Computed values

When an isolated neutral Se–Hf atom pair (most stable electronic state found, E = 0 for the dissociated atoms) is calculated with scalar-relativistic CCSD(T) (remark: not checked against measurements; lacks spin-orbit coupling, which matters here), the pair potential V(r) at r = 1.8 Å is 0.691 eV, the pair potential V(r) at r = 2 Å is -3.753 eV and the pair potential V(r) at r = 2.2 Å is -5.253 eV. When NHNH adsorbed on Ru(10-15) is calculated with detailed balance with unit sticking on RPBE//rev-vdW-DF2 (remark: the same calculation in rev-vdW-DF2 missed its lab check on binding energies), the base-10 logarithm of the desorption rate constant in s⁻¹ at 200 °C is -3.6, the base-10 logarithm of the desorption rate constant in s⁻¹ at 300 °C is 0.1 and the base-10 logarithm of the desorption rate constant in s⁻¹ at 400 °C is 2.7.